formula; functional; remark; result
O vacancy in amorphous In–Ga–Zn–O with a cation ratio In:Ga:Zn of 10:1:1; HSE06 + transition-state theory with r²SCAN prefactors; "a learned potential made the glass; not checked against measurements"; standard deviation over samples of the activation energy of the defect's diffusivity at charge +2, 100 to 400 °C 0.25 eV
interstitial H in amorphous InGaZnO4 of low density (4.75 g/cm³); HSE06 + transition-state theory with r²SCAN prefactors; "a learned potential made the glass; the activation energy is too high, to judge by measurements"; standard deviation over samples of the activation energy of the defect's diffusivity at charge +1, 100 to 400 °C 0.27 eV
interstitial H in amorphous In-Hf-Zn oxide (In:Hf:Zn = 3:1:2); r²SCAN + transition-state theory; "a learned potential made the glass; the activation energy is too high, to judge by measurements on In-Ga-Zn oxides"; standard deviation over samples of the activation energy of the defect's diffusivity at charge +1, 100 to 400 °C 0.21 eV
H at an interstitial site in amorphous Ga-Zn oxide (Ga:Zn = 1:5 at. ratio); HISS + transition-state theory with r²SCAN prefactors; "a learned potential made the glass; the activation energy is too high, to judge by measurements"; standard deviation over samples of the activation energy of the defect's diffusivity at charge +1, 100 to 400 °C 0.22 eV
H at an interstitial site in amorphous In-Ga oxide (In:Ga = 1:1 at. ratio); HISS + transition-state theory with r²SCAN prefactors; "a learned potential made the glass; the activation energy is too high, to judge by measurements"; standard deviation over samples of the activation energy of the defect's diffusivity at charge +1, 100 to 400 °C 0.19 eV